Simulation summary

rev-vdW-DF2 run on SiClN(CH3)2 on Si-terminated h-MoSi2(10-11) (remark: this method missed its lab check) finished: formation energy (against CH4(g), NH3(g), SiH4(g), HCl(g) and H2(g)) = -0.93 eV
r2SCAN on HSE06 geometries run on HfZrO4 (Pc), Fe on Hf's site, polar orthorhombic phase, Hf and Zr in alternate (001) planes, charge +2, spin 2, about C1 symmetry, nucleus: Fe with 6 O at 1.79 to 1.94 Å, part of the defect and with the most spin (remark: transition-metal guests' couplings missed their lab check; a lower, rearranged state exists; the ground state is unsure; the orbital term is left out, and may be large) finished: isotropic ⁵⁷Fe hyperfine coupling a = -10.2 MHz, axial ⁵⁷Fe hyperfine coupling b (A∥ = a + 2b) = -0.54 MHz
HSE06 run on N dangling bond (backed by three Ga) with S in place of the N near the interface of SiO2 on the polar faces of GaN, 1.0 Å inside GaN from interface 2, SiO2/GaN on the (000-1) N face (remark: one site in one model; the defect moves or rebonds away from this site) finished: net spin moment (charge state +2) = 0.00 μB, length of the S atom's shortest bond, to O (charge state +2) = 1.679 Å, intrinsic atomic orbital (IAO) charge of the S atom (charge state +2) = 0.41 e
optB88-vdW//rev-vdW-DF2 run on decomposition of N2H4* to NH2NH* + H* over Ru(0001) in the presence of coadsorbed cyclopentadienyl (Cp) at 1.3 nm⁻², simulation cell of 1.59 nm² in the surface plane (remark: the same calculation in rev-vdW-DF2 missed its lab check on clean surfaces' barriers) finished: activation barrier from the adsorbed reactant = 0.95 eV, reverse activation barrier from the separately adsorbed products = 1.68 eV